Calculated properties

When Cs<sub>4</sub>ZnP<sub>2</sub> [No. 166] is calculated with AMSET without the carriers' screening of phonons (r2SCAN's bands fitted to HSE06's, with spin-orbit coupling), the Fröhlich scattering fraction for holes in the impurity-free crystal at 600 K is 97 %, the AMSET p-type PF_best/PF_worst at 600 K and the optimal doping for the best axis is 1.4, the (S²σ)_max for hole doping along the highest-PF axis (AMSET, T = 600 K) is 1.8 μW/(cm K²), the hole conductivity σ<sub>p</sub> from AMSET (10¹⁹ holes/cm³, 600 K) is 1 S/cm and the AMSET carrier mobility at a p-type doping level of 10¹⁹ cm⁻³ and T = 600 K is 1 cm²/Vs.

When LiGaO2 [Pna21] is calculated with AMSET without the carriers' screening of phonons (r2SCAN's bands fitted to HSE06's, with spin-orbit coupling), the Fröhlich scattering fraction for holes in the impurity-free crystal at 600 K is 85 %, the AMSET p-type PF_best/PF_worst at 600 K and the optimal doping for the best axis is 1.3, the (S²σ)_max for hole doping along the highest-PF axis (AMSET, T = 600 K) is 3.9 μW/(cm K²), the hole conductivity σ<sub>p</sub> from AMSET (10¹⁹ holes/cm³, 600 K) is 2 S/cm and the AMSET carrier mobility at a p-type doping level of 10¹⁹ cm⁻³ and T = 600 K is 1 cm²/Vs.

We ran AMSET without the carriers' screening of phonons (r2SCAN's bands fitted to HSE06's, with spin-orbit coupling) on Zn<sub>2</sub>SiSe<sub>4</sub> [No. 121] and found that its Fröhlich scattering fraction for holes in the impurity-free crystal at 600 K is 92 %, its AMSET p-type PF_best/PF_worst at 600 K and the optimal doping for the best axis is 1.5, its (S²σ)_max for hole doping along the highest-PF axis (AMSET, T = 600 K) is 18.6 μW/(cm K²), its hole conductivity σ<sub>p</sub> from AMSET (10¹⁹ holes/cm³, 600 K) is 7 S/cm and its AMSET carrier mobility at a p-type doping level of 10¹⁹ cm⁻³ and T = 600 K is 4 cm²/Vs.

When Cu<sub>2</sub>InGaSeS<sub>3</sub> [No. 1] is calculated with AMSET without the carriers' screening of phonons (r2SCAN's bands fitted to HSE06's, with spin-orbit coupling), the Fröhlich scattering fraction for holes in the impurity-free crystal at 600 K is 95 %, the AMSET p-type PF_best/PF_worst at 600 K and the optimal doping for the best axis is 1.0, the (S²σ)_max for hole doping along the highest-PF axis (AMSET, T = 600 K) is 28.7 μW/(cm K²), the hole conductivity σ<sub>p</sub> from AMSET (10¹⁹ holes/cm³, 600 K) is 25 S/cm and the AMSET carrier mobility at a p-type doping level of 10¹⁹ cm⁻³ and T = 600 K is 16 cm²/Vs.